## tetragonal Mg2HfZrCu4 (P4/mmm, no. 123)
HSEsol+SOC results
calculated VBM–CBM gap: 0.00 eV

## cubic Ta3CrRu4 (Im-3m, no. 229), fixed V3CrRu4 cell
AM05 results
calculated VBM–CBM gap: 0.00 eV

## tetragonal CsRbLi2Te2 (P4mm, no. 99), fixed CsKLi2Te2 cell
HSEsol results
calculated VBM–CBM gap: 3.04 eV

## rhombohedral CsGeH3 (R3m, no. 160)
QSGW results
calculated VBM–CBM gap: 3.54 eV

## orthorhombic K2Li4PSb (Pmm2, no. 25)
PBEsol+D3(BJ) results
calculated VBM–CBM gap: 1.00 eV

## cubic Be4S3O (P-43m, no. 215)
N12-SX results
calculated VBM–CBM gap: 3.67 eV

## rhombohedral HgZn3S3Se (R3m, no. 160)
LDA results
calculated VBM–CBM gap: 0.84 eV

## orthorhombic Zr2ZnN (Cmcm, no. 63)
HSE06 results
calculated VBM–CBM gap: 0.00 eV

## tetragonal WO3 (P4/ncc), -2% biaxial strain in the (001) plane
HISS results
calculated VBM–CBM gap: 3.21 eV
measured: unstrained WO3 (phase not stated): band gap = 2.8 eV (orthorhombic)

## monoclinic lanthanum disulfide (LaS2) (P21/c, no. 14), fixed LaSe2 cell
r2SCANh results
calculated VBM–CBM gap: 1.69 eV

## half-Heusler LiMgBi
PBEsol results
calculated VBM–CBM gap: 0.50 eV
measured: band gap = 0.4 eV (antifluorite type)

## trigonal CdHgZnTe3 (P3m1, no. 156)
HSE06 results
calculated VBM–CBM gap: 0.96 eV

## orthorhombic GaAl2B2N5 (Imm2, no. 44), at a pressure of 2 GPa
HSE06 results
calculated VBM–CBM gap: 4.02 eV

## hexagonal LaAgAs (P63/mmc, no. 194)
HSE06 results
calculated VBM–CBM gap: 0.00 eV

## orthorhombic GaAlN2 (Pmmn, no. 59)
HSE06 results
calculated VBM–CBM gap: 3.52 eV

## cubic Cs2NaAlF6 (Fm-3m, no. 225)
DD-r2SCANH results
calculated VBM–CBM gap: 12.47 eV